| Crystal | Symmetry | Case | Theory | Remark | Result |
|---|---|---|---|---|---|
| reaction Al(Me-amd)(C2H5)* → Al(Me-amd)* + C2H5* on Al-terminated NiAl(100) | - | Me-amd: N,N'-dimethylacetamidinate | optB88-vdW//rev-vdW-DF2 | the same calculation in rev-vdW-DF2 missed its lab check; the barrier may be too low, as DFT didn't follow the whole path | ETS − EIS, with the adsorbed reactant as initial state 1.12 eV |
| (0001)-oriented 4H-SiC in which every outermost silicon atom carries one hydrogen atom | - | etch step (*C)2Si(OH)2 + H2O(g) + H2O(g) → (*C)Si(OH)3 + *CH + H2O(g) (H2O breaking the Si-C back bond, with a second H2O as the proton's relay; once the site has reacted with 1 H2O), simulation cell of 0.98 nm² | HSE06-D3(BJ)//r2SCAN+rVV10 | on the hexagonally stacked one of this polytype's two terraces | calculated Eg of the thin slab before reaction, surface states included 3.38 eV; position of the slab's highest filled level prior to reaction, with the vacuum level set to zero -6.29 eV; lowest unoccupied level of the slab relative to the vacuum level before reaction -2.91 eV; calculated post-step slab gap (thin slab, incl. surface states, free of gaseous products) 3.42 eV; highest occupied energy level of the slab relative to vacuum after the reaction step and removal of any gaseous product -6.05 eV; bottom of the slab's unoccupied states relative to vacuum at the end of the step, with any evolved gas removed -2.63 eV |
| CdI2-type hafnium disulfide | - | Ca on the Hf site (Ca_Hf) | hybrid DFT (HSE06) | a further charge may be stable | upper limit of the stable charge-state range 0.00 e; q_min (lowest stable charge state) -2 e |
| aqueous conversion of [WO3(C2H3NO2)]²⁻ (distorted trigonal bipyramidal, singlet, ligand bound by 1 O on N and 1 carbonyl O) to [WO3(C2H3NO2)(H2O)]²⁻ (octahedral, singlet, ligand bound by 1 O on N and 1 carbonyl O) | - | balanced by liquid water; ligand, in any protonation state: acetohydroxamate | ωB97M-V/SMD//B3LYP-D4 with no outer waters | not checked against measurements | standard Gibbs free energy change at 25 °C 14.7 kJ mol⁻¹ |
| a Se vacancy with added NH near the interface of amorphous HfO2 on monolayer WSe2 | - | 1.6 Å into the monolayer WSe2 from interface 1 | HSE06+D3(BJ) | one site in one model; a metastable level; the passivant doesn't stay bonded at the defect; this method missed its lab check | trap level Et(-1/-2) measured from EV of the WSe2 monolayer 1.50 eV |
| MgO (magnesium oxide) | - | Ag on the Mg site (Ag_Mg), M_tot = 1 μ_B at q = 0, M_tot = 0 μ_B at q = -1 | HISS | such values missed their lab check | vertical emission energy for radiative electron capture at charge state 0 3.15 eV; Franck-Condon photoionization energy for electron release from charge -1 5.98 eV; vertical luminescence energy for valence-band hole capture, initial defect charge -1 1.83 eV; E_abs for hole photoemission to the valence band from q = 0 (vertical) 4.66 eV |
| the reaction HCOOH* → CHOH* + O* on Ru(10-15) precovered with 1.2 dmpd per nm² | - | 1.69 nm² cell, dmpd: 2,4-dimethylpentadienyl | RPBE//rev-vdW-DF2 | not checked against measurements | reaction energy relative to isolated adsorbed species, without coadsorbate interactions -0.71 eV |
| beta-gallium oxide | C2/m | Os on the Ga site (Os_Ga), charge +2, spin 3/2, on the Ga site with 6 O at a mean 2.00 Å, about Cs symmetry, nucleus: Ga with 6 O at 1.90 to 2.19 Å, 3.14 Å from the atom with the most spin, mean of 2 alike | r2SCAN on HSE06 geometries | the sign means little, as η is near 1 | ⁶⁹Ga quadrupole coupling constant -14.4 MHz |
| Co(CH2CHCH2)(CO)3(ads) → Co(CH2CHCH)(CO)3(ads) + H(ads) on Si-terminated CoSi2(111), CH3-precovered at 5.4 nm⁻² | - | in-plane cell area 1.49 nm² | RPBE//rev-vdW-DF2 | the surface itself rearranges; the reactant is unbound in this method, so this means little | ETS − EIS, with the adsorbed reactant as initial state 1.54 eV |
| bilayer of α-In2Se3-type In2Te3 (fourfold side down) on α-In2Se3-type In2Te3 (fourfold side up) in AcBbA CbBaC stacking | - | stacking notation starts at the bottom, capitals mark anions | optB86b-vdW | not checked against measurements; sensitive to the choice of valence shells | vertical distance between the nearest atomic planes of adjacent layers 3.137 Å |
| AlN (aluminum nitride) | - | H in an interstitial position complexed with Li on the Al site (H_i–Li_Al), charge 0, spin 1/2, about Cs symmetry, nucleus: Li with 1 H at 1.83 Å, 4 N at 1.88 to 2.26 Å and 3 Al at 2.50 to 2.62 Å, part of the defect, 2.1 Å from the atom with the most spin | hybrid DFT (HSE06) | - | a_iso(⁷Li) 1.39 MHz; ⁷Li dipolar hyperfine coupling T (A∥ = a_iso + 2T) 4.15 MHz; e²qQ/h for ⁷Li 0.44 MHz; quadrupolar asymmetry parameter ηQ 0.78; site spin magnetisation (Voronoi-cell integration) 0.037 electrons; site-projected net spin of p character (PAW sphere) 0.005 electrons |
| alpha-alumina | - | Y on the Al site complexed with Y on the Al site (Y_Al–Y_Al), charge -1, spin 1/2, about C1 symmetry, nucleus: Y with 7 O at 2.08 to 3.05 Å, part of the defect and with the most spin | DD-PBE0 on HSE06 geometries | - | site spin magnetisation (Voronoi-cell integration) 0.298 electrons |
| GaP (F-43m) with Mg replacing 1.56% of the Ga atoms (3.9×10²⁰ cm⁻³) | - | periodic charge-neutral doping, pristine r2SCAN lattice constants, SOC not included | LAK on r2SCAN geometries | not checked against measurements | dopant-induced VB edge shift (host-core reference) 0.046 eV; VBM spectral weight 96 %; proportion of the VBM wavefunction residing on Mg 0.4 %; shift of the conduction band minimum on doping, referenced to the host atomic cores 0.029 eV; conduction-band-edge spectral weight after doping 99 %; Mg contribution to the conduction band minimum 0.1 % |
| non-crystalline InGaZnO4 carrying 6.9 OH per nm² of surface | - | W atom (in C8H19N2OW; bonded to 2 N and O, and to 2 O of the surface) of the adsorbed product of the step O-W(NtBu)2(NMe2)* + H2O → O-W(NtBu)2(OH)* + HNMe2 (earlier: W(NtBu)2(NMe2)2 binds at O-H and loses NMe2 as HNMe2), coverage 0.86 × 10¹⁴ cm⁻² | PBEsol ΔSCF on r2SCAN+rVV10 geometries | its lab check passed, but had no case like this; one small patch, and a learned potential made the glass; the surface is metastable, as it has a lower form; its calibration, in a metal, may not carry over; the product may have lower forms; less sure for a transition metal in a compound | binding energy Eb of the tungsten 4f7/2 level with respect to the vacuum level of the surface without adsorbates (calibrated to one measured line) 38.57 eV |
| 180° domain wall on the (010) plane of Pca2_1 Zr0.875Ti0.125O2 | - | tetragonal distortion of opposite sign in the two domains, polar layers at the same height, Pbca locally, 1 random configuration, cell size 168 sites | r2SCAN+rVV10 | - | unit-cell edge a of a single domain 5.255 Å; lattice constant b (of a single domain) 5.019 Å; unit-cell parameter c in the single-domain state 5.051 Å |
| RhH(CO)4(ads) on CO-precovered Rh(111) with a CO areal density of 6.0 × 10^14 cm⁻² | - | in-plane cell area 1.01 nm² | rev-vdW-DF2 | a ligand is bound by another atom than usual; an adsorbed state may be short-lived; it may split as it lands | d_Rh–H of the adsorbed species 1.80 Å |
| fluorinated wurtzite ZnO(10-10) (F coverage 11.9 nm⁻²) | - | Cl atom (bonded to 2 Zn of the surface) of reacted SiH2Cl2 (split into ClFH2Si (with F from the slab, with no bond to the surface) and Cl (on Zn)), coverage 0.75 × 10¹⁴ cm⁻² | HSE06 ΔSCF on r2SCAN+rVV10 geometries | its lab check passed, but had no case like this; the surface is metastable, as it has a lower form; other products may be lower | binding energy Eb of the chlorine 2p3/2 level with respect to the vacuum level of the surface without adsorbates (calibrated to one measured line) 205.47 eV |
| amorphous In-Ga-Zn oxide (In:Ga:Zn = 1:4:1) | - | O atom (bonded to 3 Ga and 1 Zn at 1.91 to 2.17 Å), defect-free, quenched sample 7 | HSE06 on r2SCAN geometries | such values missed their lab check; a learned potential made the glass | C_Q(¹⁷O) -1.57 MHz |
| Pca2₁ Hf0.5Zr0.5O2 with Ge on 6.25% and Ce on 6.25% of the cation sites | - | stress-free, one SQS (Hf14Zr14Ge2Ce2O64), homogeneous switching, polar layers become spacers and spacers become polar | DFT-PBEsol | not checked against measurements | ΔE between final and initial polarization states, E_final − E_initial, with dopants kept on their original sites -7.7 meV per formula unit; Ps along c (ΔP/2) 43.2 μC cm⁻² |
| GaN (gallium nitride) | - | Cd on the Ga site complexed with As on the N site (Cd_Ga–As_N), charge 0, spin 1/2, about Cs symmetry, nucleus: Cd with 3 N at 2.12 to 2.13 Å and 1 As at 2.47 Å, part of the defect, 2.47 Å from the atom with the most spin | hybrid DFT (HSE06) | the isotropic part lacks core polarization | ¹¹¹Cd isotropic hyperfine coupling constant 262 MHz; b(¹¹¹Cd) [A∥ = a + 2b] -75.8 MHz |
| initially bare ZrN(100), after adsorbing 9.5 F per nm² | - | removal of one surface atom as ZrF4(g), 0.84 nm² cell | RPBE//r2SCAN+rVV10 | not checked against measurements; a rebuilt layer, which a real surface needn't reach; an upper bound; its electronic state is in doubt | lowest removal energy found among the sites, with any ligands supplied by the surface 2.14 eV |
| reaction Al(CH3)2Cl* → Al(CH3)Cl* + CH3* on Al-terminated RuAl(100) precovered with 1.9 dmbd per nm² | - | 1.61 nm² cell, dmbd: 2,3-dimethylbutadiene | harmonic transition-state theory on optB88-vdW//rev-vdW-DF2 | the same calculation in rev-vdW-DF2 missed its lab check on clean surfaces' barriers; may be too fast, as any rise to the separated fragments isn't counted | log10(k1/s⁻¹), forward step, T = 200 °C 4.9; log10(k1/s⁻¹), forward step, T = 300 °C 6.4; log10(k1/s⁻¹), forward step, T = 400 °C 7.4; log10 of the probability of reaction per impinging gas molecule at 300 °C, provided the layer does not block it -0.1 |
| shorted capacitor of tetragonal (P42/nmc) ZrO2 (100) between O-ended IrO2(100) electrodes | - | 8 cation planes thick, clamped to the polar phase's lattice, pseudocubic indices, fourfold axis in the plane along the polar phase's long axis, rutile IrO2 strained to fit the film, single domain, at the wider of its two interfaces | r2SCAN+rVV10 | not checked against measurements; the film reconstructed here | interfacial separation (outermost film cations to first electrode plane) 1.67 Å; buckling of the first electrode layer 0.31 Å; areal Bader charge density of the nearer half of the electrode -1.28 e/nm²; mean Bader charge q_Bader of the film's outermost O -1.13 e; maximum protrusion of film oxygen beyond the film's outermost cations 1.14 Å |
| reaction cyclo[C(CH3)(SiI)CHCHCHCH]* → cyclo[C(CH3)(Si)CHCHCHCH]* + I* on Si-terminated HfSi(210) (axes b < c < a) | - | - | rev-vdW-DF2 | this method missed its lab check; no saddle, as the path falls straight to the products | Ea along the proposed path (from the adsorbed reactant) 0.26 eV |